1. hexagonal SrPd<sub>2</sub>Zn<sub>3</sub> (P6/mmm): r2SCAN L* value 87, colour parameter a* -6, b* 23, chroma C* 24
2. orthorhombic Nb<sub>2</sub>BC (Cmcm): r2SCAN L* value 76, colour parameter a* -1, b* -1, chroma C* 2
3. trigonal Mo<sub>2</sub>C (P-31m): r2SCAN L* value 79, colour parameter a* 0.00, b* 2, chroma C* 2
4. tetragonal Hf<sub>2</sub>VPtN (P4/mmm): r2SCAN L* value 75, colour parameter a* 2, b* -2, chroma C* 3
5. rhombohedral Y<sub>4</sub>Mg<sub>3</sub>Bi (R-3m): r2SCAN L* value 78, colour parameter a* 3, b* 2, chroma C* 4
6. trigonal Sc<sub>2</sub>Ru<sub>4</sub>Al<sub>3</sub> (P-3m1): r2SCAN L* value 76, colour parameter a* 4, b* 4, chroma C* 6
7. tetragonal Sr<sub>2</sub>La<sub>4</sub>As<sub>3</sub>N<sub>2</sub> (I4/mmm): r2SCAN+rVV10 L* value 61, colour parameter a* 4, b* -7, chroma C* 8
8. hexagonal TcRu<sub>3</sub> (P6<sub>3</sub>/mmc): r2SCAN L* value 86, colour parameter a* -2, b* -3, chroma C* 3
9. tetragonal LaIn<sub>2</sub>Ga<sub>2</sub> (I4/mmm): r2SCAN L* value 81, colour parameter a* 0.00, b* -4, chroma C* 4
10. orthorhombic Sc<sub>2</sub>TiPt<sub>2</sub>In<sub>3</sub> (Amm2): r2SCAN L* value 81, colour parameter a* 1, b* 4, chroma C* 4
11. cubic ScMgNi<sub>2</sub> (Fm-3m): r2SCAN L* value 71, colour parameter a* 11, b* -4, chroma C* 12
12. cubic Rh<sub>6</sub>Al<sub>2</sub>B (Fm-3m): r2SCAN L* value 85, colour parameter a* -3, b* 6, chroma C* 7
13. rhombohedral LaAu<sub>4</sub>Ga<sub>2</sub>Al (R-3m): r2SCAN L* value 83, colour parameter a* 0.00, b* 3, chroma C* 3
14. tetragonal Ca<sub>2</sub>YAg (P4mm): r2SCAN L* value 81, colour parameter a* 5, b* 8, chroma C* 9
15. orthorhombic Ti<sub>3</sub>MoAl (Cmcm): r2SCAN L* value 81, colour parameter a* -1, b* 5, chroma C* 5
16. monoclinic K<sub>2</sub>CuTe<sub>2</sub> (C2/m): r2SCAN+rVV10 L* value 36, colour parameter a* 26, b* -10, chroma C* 28
17. tetragonal CeScSb (I4/mmm): r2SCAN+rVV10 L* value 64, colour parameter a* 1, b* -9, chroma C* 9
18. rhombohedral As<sub>3</sub>Se<sub>2</sub> (R-3m): r2SCAN+rVV10 L* value 74, colour parameter a* -3, b* -6, chroma C* 7
19. rhombohedral Sc<sub>4</sub>MgRh<sub>2</sub>Zn (R-3m): r2SCAN L* value 67, colour parameter a* 3, b* -4, chroma C* 5
20. orthorhombic Sr<sub>2</sub>PdZn<sub>5</sub> (Cmcm): r2SCAN L* value 87, colour parameter a* -1, b* 3, chroma C* 3
21. Y6Bi2As3Te (C2/m): r2SCAN+rVV10 L* value 66, colour parameter a* 2, b* -2, chroma C* 3
22. monoclinic Ca<sub>8</sub>PtSn<sub>2</sub> (C2/m): r2SCAN L* value 76, colour parameter a* 0.00, b* 2, chroma C* 2
23. trigonal Ir<sub>2</sub>Ga<sub>2</sub>Si (P-3m1): r2SCAN L* value 66, colour parameter a* 5, b* -10, chroma C* 11
24. tetragonal ScCrRh<sub>2</sub> (P4/mmm): r2SCAN L* value 80, colour parameter a* -3, b* 8, chroma C* 8
25. orthorhombic Mg<sub>2</sub>Ir<sub>2</sub>B (Cmmm): r2SCAN L* value 73, colour parameter a* -1, b* 6, chroma C* 6
26. monoclinic Hf<sub>3</sub>Se<sub>4</sub> (C2/m): r2SCAN L* value 58, colour parameter a* 11, b* 3, chroma C* 11
27. monoclinic Ag<sub>5</sub>SeO<sub>6</sub> (C2/m): r2SCAN L* value 50, colour parameter a* -1, b* 3, chroma C* 3
28. cubic WCr<sub>3</sub> (Fm-3m): r2SCAN L* value 81, colour parameter a* 2, b* -2, chroma C* 3
29. tetragonal TlCu<sub>2</sub>Se<sub>2</sub> (I4/mmm): r2SCAN L* value 63, colour parameter a* -3, b* 1, chroma C* 4
30. orthorhombic Nb<sub>3</sub>Pd (Cmmm): r2SCAN L* value 84, colour parameter a* 2, b* 6, chroma C* 6
31. rhombohedral Ca<sub>4</sub>Zr<sub>3</sub>TaN<sub>8</sub> (R-3m): r2SCAN L* value 55, colour parameter a* -3, b* -13, chroma C* 13
32. hexagonal CaAl<sub>2</sub>Si<sub>2</sub> (P6<sub>3</sub>/mmc): r2SCAN L* value 73, colour parameter a* 0.00, b* -5, chroma C* 5